gaseous FeCp(CO), name: carbonyl(cyclopentadienyl)iron
functional: r²SCAN-D4//ωB97X-D3(BJ)
remark: not checked against measurements
vertical IP: 7.54 eV
vertical electron affinity: 0.57 eV
EA_adiab: 0.86 eV
vertical detachment energy of the anion: 0.99 eV

gaseous VCl3(NCO), name: trichloro(isocyanato)vanadium
functional: ωB97M-V//ωB97X-D3(BJ)
remark: not checked against measurements
vertical IP: 9.59 eV
adiabatic ionization energy: 9.26 eV
vertical electron affinity: 3.67 eV

gaseous ZnMe(Me-amd), name: (N,N'-dimethylacetamidinato)(methyl)zinc
functional: r²SCAN-D4//ωB97X-D3(BJ)
remark: not checked against measurements
vertical IP: 7.32 eV
adiabatic ionization energy: 7.14 eV

gaseous ReO2Br, name: bromodioxorhenium
functional: PBE0-D3(BJ)//ωB97X-D3(BJ)
remark: not checked against measurements
vertical IP: 9.67 eV
adiabatic ionization energy: 9.51 eV
vertical electron affinity: 2.29 eV
EA_adiab: 2.50 eV
vertical detachment energy of the anion: 2.68 eV

gaseous CoBr(CO), name: bromo(carbonyl)cobalt
functional: ωB97M-V//ωB97X-D3(BJ)
remark: not checked against measurements
vertical IP: 9.04 eV
adiabatic ionization energy: 8.68 eV

gaseous TiCpMe2, name: (cyclopentadienyl)dimethyltitanium
functional: B2GP-PLYP-D3(BJ)//ωB97X-D3(BJ)
remark: not checked against measurements
vertical IP: 6.75 eV
adiabatic ionization energy: 6.50 eV
vertical electron affinity: 0.15 eV
EA_adiab: 0.49 eV
vertical detachment energy of the anion: 0.67 eV

gaseous LuI3, name: lutetium triiodide
functional: CCSD(T)//ωB97X-D3(BJ)
remark: not checked against measurements
vertical IP: 9.61 eV
adiabatic ionization energy: 9.22 eV
EA_adiab: 1.76 eV

gaseous VCl3(NHMe), name: trichloro(methylamido)vanadium
functional: B2GP-PLYP-D3(BJ)//ωB97X-D3(BJ)
remark: not checked against measurements; the double hybrid and the other functionals disagree; spin-contaminated
vertical IP: 7.10 eV

gaseous ScI2(OH), name: hydroxodiiodoscandium
functional: CCSD(T)//ωB97X-D3(BJ)
remark: not checked against measurements
vertical IP: 9.46 eV
adiabatic IP (cation undergoes rearrangement): 9.03 eV
EA_adiab: 1.48 eV

gaseous ZrH, name: zirconium monohydride
functional: B2GP-PLYP-D3(BJ)//ωB97X-D3(BJ)
remark: not checked against measurements; a ground state's spin is unsure
vertical IP: 6.52 eV
adiabatic ionization energy: 6.51 eV

gaseous GaMe(CF3), name: methyl(trifluoromethyl)gallium
functional: CCSD(T)//ωB97X-D3(BJ)
remark: not checked against measurements
vertical IP: 8.16 eV
adiabatic ionization energy: 7.05 eV
vertical electron affinity: 1.45 eV
EA_adiab: 1.96 eV
vertical detachment energy of the anion: 2.37 eV

gaseous Al(NMe3), name: (trimethylamine)aluminium
functional: B2GP-PLYP-D3(BJ)//ωB97X-D3(BJ)
remark: not checked against measurements
vertical IP: 4.59 eV
adiabatic ionization energy: 4.54 eV

gaseous Ru(acac)(CO)2, name: (acetylacetonato)dicarbonylruthenium
functional: ωB97M-V//ωB97X-D3(BJ)
remark: not checked against measurements
vertical IP: 8.36 eV
adiabatic ionization energy: 7.49 eV
vertical electron affinity: 1.56 eV
EA_adiab: 1.74 eV
vertical detachment energy of the anion: 1.95 eV

gaseous Mo(OMe), name: methoxomolybdenum
functional: r²SCAN-D4//ωB97X-D3(BJ)
remark: not checked against measurements; an electronic state is unsure
vertical IP: 7.36 eV

gaseous BCl2(AsH3), name: (arsine)dichloroboron
functional: B2GP-PLYP-D3(BJ)//ωB97X-D3(BJ)
remark: not checked against measurements
vertical IP: 6.48 eV
adiabatic ionization energy: 5.91 eV
vertical electron affinity: 0.24 eV
EA_adiab: 1.09 eV
vertical detachment energy of the anion: 2.06 eV

gaseous HfCpMe, name: (cyclopentadienyl)(methyl)hafnium
functional: B2GP-PLYP-D3(BJ)//ωB97X-D3(BJ)
remark: not checked against measurements
vertical IP: 6.30 eV
adiabatic ionization energy: 5.97 eV